First-principles data

Sr2AuGe2 (C2/m) by r²SCAN -> permittivity at 633 nm (ε1) 6.6, permittivity at 633 nm (ε2) 12
BaPdGa$_4$ (No. 51) by r²SCAN -> electrons per atom (filled shells, Ga 4p) 2.1, band centre from the Fermi level (filled shells, Ga 4p) -3.32 eV